Computed values

initially bare Ni(111), after adsorbing 4.8 S per nm², removal of one surface atom as Ni(g), 0.62 nm² cell | RPBE//r2SCAN+rVV10 (remark: not checked against measurements; an upper bound; its electronic state is in doubt) | removal energy (at the easiest site found, with any ligands taken from the surface): 5.06 eV
bare W(110), reaction MoCl5 → MoCl4* + Cl* at a full inhibitor layer of trimethoxy(propyl)silane (bound by Si(nPr)(OMe)3 → SiC5H13O2* + CH2O* + ½ H2; 2.0 per nm²), 1.48 nm² cell, gas at 10 Pa | transition-state theory on rev-vdW-DF2//r2SCAN+rVV10 (remark: not checked against measurements; an unconfirmed saddle; the reference layer relaxed to a lower form; with estimated vibrations) | Arrhenius activation energy of the reaction from the adsorbed state (400 °C): 0.85 eV | log10 of the rate constant of the reaction from the adsorbed state in s⁻¹ (400 °C): 6.9 | log10 of the reverse rate constant in s⁻¹ (400 °C): 9.9 | log10 of the forward rate per site in s⁻¹, ignoring the reverse reaction (400 °C): 4.1
amorphous 2:1:1 indium-gallium-zinc oxide, O atom (bonded to 1 In and 2 Ga; 3.17 Å from the defect) at an O vacancy holding two H (charge 0; as two H on metals; the missing O was bonded to 4 In; nearest metals In at 1.9 Å, In at 2.4 Å, In at 2.6 Å, In at 3.5 Å and In at 3.6 Å) | LAK on r2SCAN geometries (remark: such values missed their lab check; a learned potential made the glass; includes a lasting rearrangement of the glass) | quadrupole coupling C_Q of ¹⁷O: 4.87 MHz
H2O adsorbed on monolayer MoS2 (freestanding), coverage 0.72 per nm², intact | RPA@PBEsol//r2SCAN+rVV10 (remark: not checked against measurements) | adsorption energy (negative if bound): -0.07 eV
gas-phase ion-pair formation e⁻ + PMe2(SMe) → PMe(SMe)⁺ + CH3⁻ + e⁻ | ωB97M-V//ωB97X-D3(BJ) (remark: not checked against measurements) | thermochemical threshold energy at 0 K: 9.89 eV
gaseous SnCl2(NEtMe), name: dichloro(ethylmethylamido)tin | ωB97X-D3(BJ) | zero-point energy: 3.047 eV
a Si dangling bond (backed by three O) near the interface of SiO2 on Si0.75Ge0.25(001) strained to Si, 3.6 Å into the amorphous SiO2 from interface 2 | r2SCAN meta-GGA (remark: one site in one model; one charge is only metastable; the same calculation in HSE06 missed its lab check) | transition level above valence band of Si0.75Ge0.25 (+1/0): -0.50 eV
SiHF3 adspecies on the Si termination of Mo5Si3(110) | rev-vdW-DF2 (remark: some starts fell apart, so it may be short-lived) | zero-point energy change on adsorption: 0.01 eV | net Bader charge on the adsorbate: -0.06 e | work function change on adsorption (one adsorbate per 1.01 nm²): 0.21 eV | highest harmonic wavenumber of the adsorbate: 2277 cm-1
amorphous 5:1:6 indium-gallium-zinc oxide, Zn atom (bonded to 4 O; 2.42 Å from the defect) at an O vacancy holding two H (charge 0; as two H on metals; the missing O was bonded to 3 In; nearest metals In at 2.0 Å, In at 2.4 Å, In at 2.5 Å, In at 2.6 Å and In at 3.1 Å) | LAK on r2SCAN geometries (remark: such values missed their lab check; a learned potential made the glass; includes a lasting rearrangement of the glass) | quadrupole coupling C_Q of ⁶⁷Zn: 24.1 MHz
reaction Al(hfac)(CH3)* → Al(CH3)* + hfac* on Cu(111), hfac: hexafluoroacetylacetonate | harmonic transition-state theory on r2SCAN+rVV10//rev-vdW-DF2 (remark: the same calculation in rev-vdW-DF2 missed its lab check on barriers) | log10 of the forward rate constant in s⁻¹ (200 °C): -3.1 | log10 of the forward rate constant in s⁻¹ (300 °C): -0.2 | log10 of the forward rate constant in s⁻¹ (400 °C): 1.9 | log10 of the backward rate constant in s⁻¹ (300 °C, per site at unit coverages): 11.5
gaseous LuH2⁻, singlet, anion of: lutetium dihydride | ωB97X-D3(BJ) | Hirshfeld charge on the Lu atom: -0.37 e | Hirshfeld charge on each H atom: -0.32 e
free-standing HfO2 slab (parent phase: monoclinic P21/c, orientation: (110), cation layers: 8), with 1 × (O replaced by 2 Cl) on each face per 38 Å² cell | r2SCAN+rVV10 (remark: not checked against measurements) | surface stress along the cell's 5.25 Å edge (positive if tensile): -1.14 N/m | surface stress perpendicular to the cell's 5.25 Å edge (positive if tensile): 0.28 N/m | magnitude of the shear surface stress along the cell's 5.25 Å edge: 0.13 N/m
4H-SiC [No. 186], vacancy on the C sublattice complexed with a P atom occupying a Si lattice site (VC–PSi), 4H polytype, charge 0, spin 1/2, on the quasi-cubic site of C and the quasi-cubic site of Si, about Cs symmetry | HSE06 hybrid DFT | net spin on all the C atoms: 0.29 electrons | net spin on all the P atoms: 0.03 electrons | net spin on all the Si atoms: 0.69 electrons
[Cd(CH2N5)(H2O)5]⁺ dissolved in water, octahedral, singlet, ligand bound by 1 ring N; ligand, in any protonation state: 5-aminotetrazolate | ωB97M-V/SMD//B3LYP-D4 with 12 explicit outer waters | total intrinsic atomic orbital charge on the outer waters: 0.33 e
β-Si3N4(0001) with 6.0 OH and 6.0 NH per nm², reaction O-H* + Hf(NEtMe)4 → O-Hf(NEtMe)3* + HNEtMe (Hf(NEtMe)4 = tetrakis(ethylmethylamido)hafnium), 1.50 nm² cell | r2SCAN+rVV10 (remark: not checked against measurements; the slab has a lower form) | reaction energy (from the separated reactants to the adsorbed products): -1.82 eV | reaction energy (from the separated reactants to the separated products): -1.63 eV | desorption energy of the gaseous product: 0.19 eV
bixbyite In2O3 [Ia-3] | DFT (PBEsol) | lattice constant a: 10.170 Å [measured: a = 10.118 Å (bcc cubic)]